Relaxed structures from a DFT study of Ni on Si's site at the perfect screw dislocation in Si (Fd-3m)

They can include metastable forms and reference structures, such as a clean host or a free molecule. Learned potentials proposed many of the starting structures, and made any amorphous part.

The defect in the dipole's cell (NiSi575), relaxed in r2SCAN:
576
Lattice="20.3435 -18.8596 1.9249 19.8426 18.8596 -1.9245 0 0 15.3992" pbc="T T T"
Si 28.894 9.812 -0.953
Si 13.282 8.973 -0.697
Si 26.663 9.061 -0.733
Si 13.278 6.615 -0.63
Si 15.503 9.775 -0.554
Si 24.412 13.006 -0.572
Si 17.766 5.877 -0.463
Si 24.447 5.918 -0.535
Si 19.985 6.682 -0.452
Si 19.974 9.039 -0.493
Si 22.197 9.842 -0.535
Si 15.499 12.133 -0.519
Si 22.188 12.201 -0.481
Si 17.718 12.934 -0.441
Si 17.795 3.523 -0.324
Si 17.692 15.289 -0.307
Si 19.904 16.104 -0.285
Si 13.572 -0.451 0.048
Si 15.738 0.365 -0.032
Si 39.034 0.385 0.018
Si 19.832 18.456 -0.036
Si 32.21 0.332 0.073
Si 5.589 0.441 0.084
Si 29.052 0.394 0.339
Si 24.657 -3.504 0.383
Si 13.505 -2.81 0.359
Si 5.484 2.787 0.36
Si 34.521 3.478 0.413
Si 26.884 -2.703 0.524
Si 11.319 -3.701 0.645
Si 32.293 2.682 0.574
Si 7.717 3.512 0.607
Si 11.307 -6.02 0.72
Si 7.711 5.889 0.7
Si 29.151 -6.644 0.821
Si 30.023 6.666 0.851
Si 30.023 9.026 0.925
Si 9.056 -6.687 1.046
Si 9.926 6.661 1.043
Si 9.926 9.028 0.959
Si 31.347 -5.82 1.137
Si 27.785 5.951 1.145
Si 31.319 -3.405 1.189
Si 27.785 3.611 1.209
Si 12.154 9.793 1.169
Si 25.55 9.843 1.237
Si 12.204 2.679 1.347
Si 14.41 5.847 1.34
Si 25.545 12.209 1.303
Si 6.759 -2.665 1.382
Si 16.633 6.647 1.436
Si 23.33 6.702 1.4
Si 16.625 9.004 1.387
Si 23.321 9.06 1.372
Si 18.847 9.806 1.431
Si 14.374 12.923 1.39
Si 4.541 -3.49 1.505
Si 33.569 -2.782 1.534
Si 25.587 2.776 1.514
Si 14.426 3.488 1.488
Si 21.109 5.902 1.479
Si 18.836 12.162 1.477
Si 21.054 12.967 1.468
Si 10.284 -0.548 1.605
Si 18.922 2.736 1.634
Si 21.135 3.545 1.608
Si 21.022 15.321 1.611
Si 25.586 0.419 1.807
Si 23.396 -0.386 1.892
Si 33.474 -0.437 1.885
Si 2.183 0.414 1.913
Si 12.404 0.355 1.881
Si 18.998 0.386 1.897
Si 35.7 0.373 1.943
Si 16.788 -0.429 1.951
Si 6.669 -0.339 2.031
Si 19.148 -16.123 2.19
Si 21.362 -15.308 2.207
Si 21.288 -3.537 2.2
Si 16.835 -2.782 2.182
Si 23.502 -2.726 2.244
Si 21.345 -12.952 2.335
Si 19.094 -6.698 2.335
Si 21.314 -5.892 2.343
Si 14.621 -3.587 2.289
Si 35.657 2.715 2.286
Si 4.357 3.573 2.286
Si 16.881 -12.219 2.38
Si 23.565 -12.148 2.407
Si 16.877 -9.859 2.426
Si 23.567 -9.789 2.437
Si 19.1 -9.055 2.381
Si 14.633 -5.942 2.42
Si 14.656 -13.017 2.476
Si 25.796 -6.625 2.507
Si 10.152 -2.773 2.513
Si 12.415 -9.091 2.626
Si 25.788 -8.981 2.573
Si 12.418 -6.741 2.632
Si 28.054 -3.492 2.571
Si 31.155 3.51 2.594
Si 28.033 -5.859 2.693
Si 8.812 2.869 2.654
Si 31.155 5.868 2.716
Si 8.705 0.563 2.932
Si 28.851 0.556 2.852
Si 28.895 9.826 2.903
Si 7.934 -5.868 3.038
Si 11.058 5.854 3.036
Si 32.494 -6.704 3.073
Si 28.914 2.863 3.091
Si 26.676 6.687 3.135
Si 13.273 9.01 3.147
Si 26.67 9.053 3.133
Si 7.943 -3.498 3.157
Si 30.261 -2.747 3.2
Si 11.061 3.486 3.179
Si 13.281 6.645 3.218
Si 24.448 5.921 3.319
Si 15.502 9.785 3.294
Si 22.193 9.836 3.312
Si 15.492 12.142 3.328
Si 24.407 12.995 3.267
Si 34.703 -3.581 3.449
Si 24.47 3.566 3.44
Si 17.759 5.87 3.384
Si 19.98 6.676 3.393
Si 19.971 9.033 3.354
Si 22.185 12.194 3.366
Si 17.712 12.942 3.409
Si 3.389 -2.72 3.488
Si 15.566 2.701 3.471
Si 17.784 3.514 3.52
Si 17.686 15.298 3.547
Si 36.917 -2.781 3.558
Si 22.257 2.763 3.551
Si 19.898 16.107 3.571
Si 26.798 -0.341 3.719
Si 3.231 -0.38 3.828
Si 20.125 -0.401 3.842
Si 36.869 -0.429 3.812
Si 15.61 0.358 3.825
Si 22.325 0.412 3.805
Si 19.822 18.456 3.847
Si 13.383 -0.457 3.928
Si 5.398 0.435 3.903
Si 32.51 0.366 3.924
Si 39.075 0.385 3.851
Si 22.489 -16.095 4.106
Si 17.957 -3.566 4.121
Si 20.169 -2.753 4.095
Si 18.032 -15.34 4.151
Si 24.645 -3.487 4.232
Si 13.491 -2.802 4.207
Si 30.398 -0.551 4.185
Si 5.469 2.793 4.212
Si 18.009 -12.984 4.284
Si 24.686 -12.932 4.335
Si 20.229 -12.178 4.27
Si 20.223 -9.821 4.308
Si 22.446 -9.016 4.348
Si 15.759 -6.722 4.332
Si 22.442 -6.657 4.294
Si 17.978 -5.921 4.254
Si 26.866 -2.669 4.348
Si 34.521 3.495 4.271
Si 13.543 -12.232 4.447
Si 15.761 -9.079 4.367
Si 24.665 -5.849 4.387
Si 32.3 2.692 4.42
Si 26.909 -12.15 4.504
Si 13.543 -9.88 4.507
Si 26.911 -9.795 4.514
Si 11.258 -3.525 4.459
Si 7.655 3.684 4.494
Si 11.266 -5.901 4.556
Si 7.668 6.003 4.566
Si 29.149 -6.685 4.682
Si 30.02 6.663 4.702
Si 29.14 -9.043 4.758
Si 9.929 9.023 4.814
Si 30.021 9.023 4.772
Si 9.05 -6.669 4.904
Si 9.921 6.666 4.89
Si 31.4 -6.016 5.003
Si 27.805 5.888 5.032
Si 31.414 -3.697 5.066
Si 27.81 3.518 5.124
Si 12.16 9.771 5.056
Si 25.537 9.859 5.081
Si 6.767 -2.697 5.203
Si 12.214 2.652 5.225
Si 14.407 5.842 5.187
Si 23.322 6.704 5.249
Si 16.624 9.004 5.236
Si 23.316 9.061 5.221
Si 25.533 12.216 5.152
Si 4.545 -3.506 5.344
Si 14.434 3.476 5.341
Si 21.102 5.904 5.325
Si 16.632 6.644 5.286
Si 18.848 9.806 5.28
Si 18.837 12.165 5.325
Si 14.379 12.913 5.254
Si 21.059 12.97 5.317
Si 33.595 -2.81 5.386
Si 25.583 2.784 5.375
Si 8.684 0.531 5.456
Si 18.913 2.737 5.477
Si 21.126 3.549 5.453
Si 21.029 15.328 5.46
Si 25.692 0.439 5.649
Si 33.666 -0.456 5.745
Si 6.563 -0.373 5.738
Si 16.788 -0.432 5.75
Si 23.468 -0.374 5.75
Si 18.982 0.385 5.716
Si 2.187 0.412 5.816
Si 35.827 0.363 5.8
Si 12.303 0.326 5.875
Si 19.163 -16.124 6.037
Si 16.828 -2.782 6.021
Si 21.375 -15.315 6.054
Si 14.617 -3.591 6.133
Si 21.292 -3.529 6.055
Si 23.508 -2.717 6.102
Si 35.675 2.704 6.125
Si 4.354 3.571 6.144
Si 21.353 -12.959 6.184
Si 16.886 -12.208 6.233
Si 19.102 -9.049 6.234
Si 19.096 -6.692 6.189
Si 21.315 -5.886 6.195
Si 14.665 -13.008 6.336
Si 23.572 -12.156 6.258
Si 16.88 -9.851 6.279
Si 23.566 -9.8 6.287
Si 25.786 -6.656 6.35
Si 14.634 -5.946 6.261
Si 25.792 -9.018 6.416
Si 12.41 -6.728 6.434
Si 28.007 -3.508 6.39
Si 8.819 2.755 6.362
Si 12.409 -9.084 6.45
Si 28.01 -5.873 6.535
Si 10.162 -2.882 6.506
Si 31.123 3.487 6.453
Si 31.137 5.855 6.565
Si 30.36 -0.589 6.678
Si 10.267 -0.576 6.78
Si 28.892 9.818 6.75
Si 7.917 -5.864 6.896
Si 30.255 -2.898 6.908
Si 11.041 5.847 6.882
Si 32.505 -6.738 6.987
Si 7.914 -3.498 7.036
Si 11.029 3.479 7.003
Si 26.655 6.725 6.958
Si 13.281 8.971 7.007
Si 26.658 9.073 6.967
Si 28.912 2.757 7.064
Si 13.278 6.615 7.071
Si 15.502 9.775 7.148
Si 24.413 13.001 7.126
Si 17.766 5.877 7.236
Si 24.441 5.926 7.165
Si 19.987 6.68 7.246
Si 19.975 9.038 7.206
Si 22.198 9.84 7.164
Si 15.497 12.133 7.185
Si 22.187 12.199 7.218
Si 34.705 -3.593 7.311
Si 3.406 -2.723 7.333
Si 15.585 2.71 7.329
Si 24.452 3.572 7.292
Si 17.715 12.936 7.263
Si 36.913 -2.784 7.421
Si 22.241 2.767 7.396
Si 17.798 3.522 7.375
Si 17.687 15.292 7.401
Si 19.899 16.104 7.421
Si 32.383 0.316 7.605
Si 22.287 0.414 7.622
Si 3.354 -0.379 7.695
Si 13.576 -0.449 7.746
Si 20.083 -0.402 7.676
Si 26.656 -0.379 7.693
Si 36.86 -0.436 7.715
Si 15.744 0.367 7.666
Si 39.049 0.383 7.73
Si 19.817 18.454 7.688
Si 5.583 0.439 7.788
Si 20.156 -2.752 7.942
Si 22.485 -16.094 7.969
Si 18.041 -15.338 7.996
Si 17.945 -3.563 7.968
Si 28.77 0.536 7.963
Si 18.015 -12.984 8.131
Si 20.232 -12.18 8.117
Si 22.437 -6.665 8.143
Si 17.968 -5.919 8.104
Si 24.641 -3.508 8.082
Si 13.507 -2.809 8.058
Si 5.481 2.784 8.063
Si 34.521 3.471 8.103
Si 24.687 -12.933 8.195
Si 20.224 -9.824 8.156
Si 15.754 -9.079 8.219
Si 22.444 -9.021 8.196
Si 15.748 -6.722 8.184
Si 24.659 -5.866 8.233
Si 26.86 -2.704 8.219
Si 32.304 2.646 8.229
Si 13.526 -12.226 8.297
Si 11.32 -3.699 8.344
Si 7.714 3.508 8.309
Si 26.903 -12.133 8.402
Si 13.526 -9.862 8.354
Si 26.906 -9.783 8.392
Si 11.308 -6.018 8.421
Si 7.708 5.884 8.402
Si 29.141 -6.679 8.527
Si 29.142 -9.04 8.609
Si 30.017 6.67 8.554
Si 30.024 9.029 8.626
Si 9.056 -6.683 8.747
Si 9.924 6.654 8.746
Si 9.923 9.018 8.665
Si 31.361 -5.925 8.862
Si 31.356 -3.565 8.931
Si 27.754 3.678 8.937
Si 27.766 5.997 8.868
Si 12.156 9.768 8.889
Si 25.549 9.844 8.943
Si 12.205 2.68 9.047
Si 14.41 5.848 9.043
Si 25.546 12.21 9.004
Si 6.759 -2.666 9.082
Si 16.634 6.646 9.136
Si 23.33 6.704 9.105
Si 16.626 9.003 9.088
Si 23.321 9.061 9.074
Si 18.847 9.805 9.132
Si 14.37 12.917 9.098
Si 4.541 -3.493 9.204
Si 33.57 -2.806 9.233
Si 25.568 2.791 9.219
Si 14.427 3.489 9.189
Si 21.109 5.902 9.181
Si 18.836 12.161 9.178
Si 21.055 12.965 9.168
Si 10.286 -0.547 9.303
Si 18.922 2.736 9.336
Si 21.136 3.545 9.314
Si 21.022 15.32 9.313
Si 25.49 0.434 9.523
Si 33.442 -0.465 9.558
Si 23.331 -0.382 9.605
Si 2.172 0.412 9.627
Si 12.408 0.356 9.581
Si 19.001 0.386 9.603
Si 35.668 0.353 9.642
Si 16.791 -0.428 9.653
Si 6.67 -0.341 9.732
Si 19.153 -16.124 9.893
Si 21.364 -15.309 9.909
Si 21.278 -3.54 9.9
Si 16.836 -2.781 9.883
Si 23.486 -2.724 9.941
Si 21.345 -12.954 10.036
Si 19.09 -6.7 10.036
Si 21.308 -5.894 10.044
Si 14.623 -3.586 9.989
Si 35.647 2.7 9.979
Si 4.354 3.572 9.989
Si 16.881 -12.22 10.079
Si 23.563 -12.152 10.108
Si 16.876 -9.861 10.126
Si 23.562 -9.795 10.138
Si 19.098 -9.057 10.081
Si 14.634 -5.941 10.12
Si 14.658 -13.025 10.172
Si 25.783 -6.638 10.204
Si 10.154 -2.771 10.213
Si 12.415 -9.088 10.327
Si 25.781 -8.99 10.272
Si 12.419 -6.739 10.332
Si 28.023 -3.517 10.255
Si 31.154 3.476 10.267
Si 28.016 -5.877 10.387
Si 8.811 2.868 10.355
Si 31.154 5.842 10.402
Si 28.8 0.533 10.462
Si 8.707 0.562 10.632
Si 28.895 9.827 10.605
Si 7.934 -5.866 10.739
Si 11.059 5.852 10.739
Si 32.498 -6.738 10.806
Si 30.239 -2.819 10.842
Si 28.911 2.839 10.766
Si 26.668 9.063 10.847
Si 7.945 -3.497 10.857
Si 11.061 3.485 10.88
Si 13.283 6.639 10.927
Si 26.673 6.702 10.859
Si 13.275 9.003 10.862
Si 24.448 5.925 11.027
Si 15.503 9.783 10.997
Si 22.194 9.835 11.013
Si 15.493 12.139 11.032
Si 24.409 12.995 10.968
Si 17.759 5.869 11.085
Si 19.98 6.675 11.095
Si 19.972 9.032 11.055
Si 22.186 12.193 11.066
Si 17.713 12.941 11.111
Si 34.69 -3.586 11.16
Si 3.39 -2.722 11.188
Si 15.567 2.7 11.172
Si 17.785 3.513 11.222
Si 24.471 3.57 11.153
Si 17.682 15.298 11.249
Si 36.901 -2.782 11.268
Si 22.258 2.765 11.26
Si 19.895 16.107 11.272
Si 26.767 -0.336 11.38
Si 3.234 -0.381 11.531
Si 36.795 -0.434 11.545
Si 15.612 0.358 11.527
Si 22.317 0.415 11.535
Si 19.814 18.457 11.545
Si 13.385 -0.457 11.629
Si 20.12 -0.4 11.56
Si 32.393 0.319 11.601
Si 5.4 0.435 11.604
Si 39.025 0.379 11.573
Si 22.486 -16.097 11.81
Si 18.023 -15.348 11.849
Si 17.956 -3.567 11.823
Si 20.169 -2.753 11.8
Si 30.285 -0.661 11.801
Si 24.635 -3.486 11.923
Si 13.492 -2.802 11.907
Si 5.469 2.794 11.913
Si 18.005 -12.991 11.983
Si 24.684 -12.933 12.036
Si 20.225 -12.182 11.971
Si 20.221 -9.823 12.009
Si 22.444 -9.017 12.048
Si 15.758 -6.725 12.033
Si 22.44 -6.658 11.994
Si 17.976 -5.922 11.955
Si 26.848 -2.657 12.027
Si 34.505 3.477 11.962
Si 13.538 -12.242 12.141
Si 15.759 -9.083 12.067
Si 24.662 -5.847 12.084
Si 32.286 2.662 12.105
Si 26.907 -12.151 12.205
Si 13.54 -9.888 12.205
Si 26.908 -9.796 12.214
Si 11.259 -3.524 12.159
Si 7.655 3.686 12.195
Si 11.267 -5.899 12.257
Si 7.669 6.005 12.267
Si 29.139 -6.686 12.381
Si 30.027 6.648 12.393
Si 29.136 -9.043 12.46
Si 9.928 9.03 12.515
Si 30.023 9.013 12.468
Si 9.052 -6.668 12.605
Si 9.922 6.671 12.591
Si 31.381 -6.01 12.719
Si 27.821 5.858 12.735
Si 31.364 -3.683 12.763
Si 27.843 3.472 12.823
Si 12.155 9.786 12.763
Si 25.536 9.864 12.789
Si 6.769 -2.697 12.902
Si 12.215 2.65 12.925
Si 14.409 5.836 12.89
Si 16.626 9.001 12.936
Si 23.316 9.062 12.924
Si 25.533 12.22 12.857
Si 4.548 -3.507 13.043
Si 14.435 3.472 13.043
Si 21.102 5.904 13.029
Si 16.633 6.642 12.987
Si 23.321 6.705 12.954
Si 18.849 9.805 12.98
Si 18.84 12.163 13.023
Si 14.377 12.917 12.954
Si 21.061 12.97 13.015
Si 33.555 -2.824 13.091
Si 25.605 2.772 13.077
Si 8.687 0.532 13.154
Si 18.914 2.737 13.181
Si 21.127 3.549 13.159
Si 21.033 15.327 13.156
Si 6.567 -0.373 13.437
Si 18.979 0.385 13.428
Si 25.754 0.431 13.365
Si 33.461 -0.487 13.496
Si 16.787 -0.433 13.456
Si 23.509 -0.372 13.465
Si 35.685 0.343 13.539
Si 2.183 0.413 13.514
Si 12.302 0.325 13.575
Si 19.15 -16.128 13.74
Si 16.828 -2.783 13.723
Si 21.366 -15.317 13.756
Si 14.617 -3.592 13.833
Si 21.298 -3.528 13.757
Si 23.517 -2.716 13.804
Si 35.643 2.693 13.829
Si 4.355 3.576 13.843
Si 21.352 -12.958 13.884
Si 16.878 -12.216 13.931
Si 19.099 -9.051 13.934
Si 19.096 -6.693 13.89
Si 21.317 -5.885 13.896
Si 14.657 -13.022 14.03
Si 23.573 -12.15 13.958
Si 16.878 -9.857 13.978
Si 23.572 -9.789 13.987
Si 25.803 -6.627 14.047
Si 14.633 -5.947 13.961
Si 12.409 -9.088 14.148
Si 25.802 -8.997 14.115
Si 12.41 -6.731 14.133
Si 28.028 -3.436 14.06
Si 8.82 2.755 14.061
Si 31.158 3.491 14.147
Si 28.035 -5.823 14.231
Si 10.163 -2.882 14.206
Ni 30.477 -0.385 14.194
Si 31.148 5.857 14.262
Si 30.237 -2.604 14.508
Si 10.267 -0.576 14.481
Si 7.918 -5.863 14.597
Si 11.042 5.848 14.581
Si 32.496 -6.715 14.695
Si 7.915 -3.497 14.736
Si 28.994 2.661 14.732
Si 11.029 3.48 14.702
Si 26.665 6.708 14.652
Si 34.692 -3.589 15.01
Si 3.409 -2.722 15.029
Si 15.584 2.707 15.029
Si 24.466 3.562 14.989
Si 36.904 -2.784 15.12
Si 22.251 2.763 15.097
Si 22.313 0.411 15.328
Si 3.362 -0.377 15.386
Si 20.099 -0.402 15.38
Si 26.83 -0.38 15.389
Si 36.835 -0.435 15.401
Si 20.161 -2.752 15.643
Si 22.484 -16.092 15.667
Si 18.02 -15.351 15.696
Si 17.948 -3.562 15.669
Si 18.004 -12.993 15.83
Si 20.225 -12.184 15.816
Si 22.444 -6.662 15.842
Si 17.97 -5.918 15.804
Si 24.691 -12.926 15.894
Si 20.223 -9.826 15.855
Si 15.755 -9.078 15.917
Si 22.445 -9.02 15.895
Si 15.75 -6.721 15.883
Si 24.669 -5.861 15.934
Si 13.532 -12.224 15.994
Si 26.907 -12.121 16.101
Si 13.528 -9.861 16.052
Si 26.914 -9.767 16.089
Si 29.149 -9.015 16.307
